First-principles data

RPA@r²SCAN on r²SCAN+rVV10 geometries run on 180° DW on (10-10) in wurtzite-type GaP, IDB* running along the zigzag direction (remark: not checked against measurements; in a short cell, with convergence untested) finished: wall energy = 269 mJ/m², barrier for the whole wall to move one step = 522.0 mJ/m²
r2SCAN run on 180° domain wall on (100) in polar orthorhombic (Pca21) ZrO2, biaxially strained by -2% in the plane normal to the polar axis, with the tetragonal pattern kept and the polar layers offset by half a cell (remark: not checked against measurements) finished: wall energy = 401.2 mJ/m², barrier for the whole wall to move one step (with oxygen staying in its cation tetrahedron) = 4.1 mJ/m², change in polarization across the wall (with oxygen staying in its cation tetrahedron) = 118.0 μC/cm²
PBEsol run on (10-10) 180° domain boundary of R3c LiNbO3, X DW, -1% biaxial strain ⊥ Ps (remark: not checked against measurements) finished: wall energy = 168.1 mJ/m², barrier for the whole wall to move one step = 22.4 mJ/m², change in polarization across the wall = 164.2 μC/cm²
r²SCAN+rVV10 run on the 180° domain wall on (100) in polar orthorhombic (Pca21) HfO2, with the tetragonal pattern kept and the polar layers shifted by half a cell, at -2% biaxial strain across the polar axis (remark: not checked against measurements) finished: wall energy = 604.1 mJ/m², barrier for the whole wall to move one step (with oxygen staying in its cation tetrahedron) = 8.1 mJ/m², change in polarization across the wall (with oxygen staying in its cation tetrahedron) = 120.4 μC/cm², expansion across the wall = 8 pm
PBEsol on r²SCAN+rVV10 geometries run on the 180° domain wall on (100) in tetragonal PbTi0.917Zr0.083O3, one random arrangement of 180 sites (remark: not checked against measurements; the walls aren't all flat) finished: wall energy = 179 mJ/m², mean barrier for the wall to move one step, held flat = 102 mJ/m²
r²SCAN+rVV10 run on 180° domain wall on (010) in polar orthorhombic (Pca21) Hf0.5Zr0.5O2, with the tetragonal pattern reversed and the polar layers shifted by half a cell, cations ordered in planes that alternate along c, at +2% biaxial strain across the polar axis (remark: not checked against measurements) finished: wall energy = 286.8 mJ/m², barrier for the whole wall to move one step (with oxygen staying in its cation tetrahedron) = 342.9 mJ/m², change in polarization across the wall (with oxygen staying in its cation tetrahedron) = 92.3 μC/cm², expansion across the wall = 4 pm
LDA on r²SCAN+rVV10 geometries run on 180° DW on (11-20) in wurtzite-type Zn0.917Mg0.083O, armchair IDB, one random alloy configuration, 240 sites (remark: not checked against measurements) finished: wall energy = 215 mJ/m², mean barrier for the wall to move one step, held flat = 143 mJ/m²
HSE06 on r²SCAN+rVV10 geometries run on the 180° domain wall on (11-20) in wurtzite Al0.667Y0.333N, the armchair inversion boundary, one random arrangement of 240 sites (remark: not checked against measurements) finished: wall energy = 199 mJ/m², mean barrier for the wall to move one step, held flat = 170 mJ/m²
r²SCAN on r²SCAN+rVV10 geometries run on 180° DW on (11-20) in wurtzite-type Zn0.750Ca0.250O, armchair IDB, one random alloy configuration, 240 sites (remark: not checked against measurements) finished: wall energy = 151 mJ/m², mean barrier for the wall to move one step, held flat = 83 mJ/m²
LDA on r²SCAN+rVV10 geometries run on the 180° domain wall on (10-10) in wurtzite Al0.833Sc0.083Y0.083N, the zigzag inversion boundary IDB*, one random arrangement of 216 sites (remark: not checked against measurements) finished: wall energy = 197 mJ/m², mean barrier for the wall to move one step, held flat = 467 mJ/m²
HSE06 on r²SCAN+rVV10 geometries run on 180° domain wall on (010) in polar orthorhombic (Pca21) Hf0.875Zr0.125O2, inverted tetragonal order, polar layers lined up across the wall, wall region of Pbca type, single disorder realization, 168 sites (remark: not checked against measurements) finished: wall energy = -16 mJ/m², mean barrier for the wall to move one step, held flat (with oxygen crossing the cation plane) = 282 mJ/m²
HSE06 on r²SCAN+rVV10 geometries run on 180° DW on (21-30) in wurtzite-type CdSe, kinked IDB*, kink spacing 2½ cells, migrating by kink motion, -3% biaxial strain perpendicular to the polar axis (remark: not checked against measurements) finished: wall energy = 123 mJ/m², barrier for the whole wall to move one step = 78.2 mJ/m²